Computed values

* NiPd₂PtSi₂ (P4̄m2, No. 115): PET-OMat-S (machine-learned potential) Hill shear modulus 41.43 GPa, modulus of elasticity (Hill average) 114.9 GPa, stiffness matrix element C11 227.7 GPa, stiffness matrix element C12 134.2 GPa, stiffness matrix element C13 144.2 GPa, stiffness matrix element C33 219.5 GPa
* Nb₂MgO₆ (P2₁/c, No. 14): SevenNet-0+D3(BJ) (machine-learned potential) Hill shear modulus 58.35 GPa, modulus of elasticity (Hill average) 152.8 GPa, ΔE relative to the Pbcn configuration 34.23 meV per atom, isotropic Poisson ratio (VRH) 0.309, isotropic aggregate VP 6.582 km/s, isotropic aggregate VS 3.459 km/s
* Al₂Ga₂N₃P (P3m1, No. 156): PET-OMat-S (machine-learned potential) Hill shear modulus 76.82 GPa, modulus of elasticity (Hill average) 194.2 GPa, stiffness matrix element C11 233.8 GPa, stiffness matrix element C12 85.62 GPa, stiffness matrix element C13 78.65 GPa, stiffness matrix element C33 282.6 GPa
* In₂NAs (P4̄m2, No. 115), fixed In₂NP cell: r2SCAN Hill shear modulus 29.12 GPa, modulus of elasticity (Hill average) 80.17 GPa, stiffness matrix element C11 159.8 GPa, stiffness matrix element C12 76.48 GPa, stiffness matrix element C13 94.25 GPa, stiffness matrix element C33 126.8 GPa
* KLi2PS4 (I-42m): MACE-MPA-0 (machine-learned potential) Hill shear modulus 15.43 GPa, modulus of elasticity (Hill average) 39.33 GPa, stiffness matrix element C11 55.41 GPa, stiffness matrix element C12 23.87 GPa, stiffness matrix element C13 19.25 GPa, stiffness matrix element C33 34.98 GPa
* CaSO4 (Pmn21): PBEsol Hill shear modulus 25.62 GPa, modulus of elasticity (Hill average) 65.99 GPa [experimental value: CaSO4 (anhydrite, Cmcm): shear modulus = 34 GPa, Young's modulus = 87 GPa]
* V₂MnCoO₇ (C2, No. 5): SevenNet-l3i5 (machine-learned potential) Hill shear modulus 28.13 GPa, modulus of elasticity (Hill average) 77.07 GPa
* Cd4SSeTe2 (R3m): PET-OMAD-S (machine-learned potential) Hill shear modulus 15.00 GPa, modulus of elasticity (Hill average) 40.57 GPa, stiffness matrix element C11 69.62 GPa, stiffness matrix element C12 34.57 GPa, stiffness matrix element C13 31.63 GPa, stiffness matrix element C33 76.86 GPa
* cubic perovskite YAlO3 (Pm-3m): MACE-MPA-0 (machine-learned potential) Hill shear modulus 128.1 GPa, modulus of elasticity (Hill average) 314.0 GPa, stiffness matrix element C11 346.3 GPa, stiffness matrix element C12 113.6 GPa, stiffness matrix element C44 136.5 GPa, isotropic Poisson ratio (VRH) 0.226
* In₂AsSb (P3m1, No. 156), fixed In₂PSb cell: PET-OMat-S (machine-learned potential) Hill shear modulus 18.73 GPa, modulus of elasticity (Hill average) 50.21 GPa, stiffness matrix element C11 80.37 GPa, stiffness matrix element C12 43.95 GPa, stiffness matrix element C13 30.95 GPa, stiffness matrix element C33 99.47 GPa
* hcp Ir: GFN1-xTB (tight binding) Hill shear modulus 69.19 GPa, modulus of elasticity (Hill average) 186.9 GPa, total energy with respect to the face-centered cubic phase 60.05 meV per atom [experimental value: Ir (A1 (fcc), Fm-3m): shear modulus = 208.88 GPa; Ir (Fm-3m): Young's modulus = 527 GPa (dynamic)]
* PtGeSTe (R3m, No. 160): PET-OMat-S (machine-learned potential) Hill shear modulus 24.93 GPa, modulus of elasticity (Hill average) 66.89 GPa, stiffness matrix element C11 110.6 GPa, stiffness matrix element C12 56.55 GPa, stiffness matrix element C13 57.72 GPa, stiffness matrix element C33 78.64 GPa